At the r2SCAN level, one impact of a neutral 50 eV Ne atom on fluorinated monoclinic HfO2(-111) surface with 18.3 F atoms per nm² (incident along the surface normal, aim point 0.1 Å from the topmost Hf, trajectory 0.54 Å from F (1.8 Å above the top) and 0.10 Å from a top Hf, T = 0 K, at peak force on the projectile) (remark: not checked against measurements; one trajectory, not a mean) shows a potential energy referenced to the undisturbed surface and a distant projectile of 19.84 eV.
At the PBEsol on r²SCAN geometries level, one impact of a neutral 5 eV H atom on pristine tungsten (110) surface (0 K slab, normal-incidence trajectory whose line lies 0.87 Å from one W at the top and 0.84 Å from another W 2.1 Å under the top, taken at the projectile's force maximum) (remark: not checked against measurements; one trajectory, not a mean; leaves out the loss to the electrons, which may be larger) shows a potential energy referenced to the undisturbed surface and a distant projectile of 1.25 eV.
According to RPBE on r²SCAN geometries, one impact of a neutral 25 eV Ar atom on β-Si3N4(0001) with 6.0 NH2 and 6.0 NH per nm², after adding 2.7 HCl per nm² (incident along the normal, on a line that passes 1.67 Å from Cl 1.9 Å above the top and 1.51 Å from H 0.5 Å above the top, slab at 0 K, at the moment of the greatest force on the projectile) (remark: not checked against measurements; one trajectory, not a mean) has a potential energy referenced to the undisturbed surface and a distant projectile of 9.95 eV.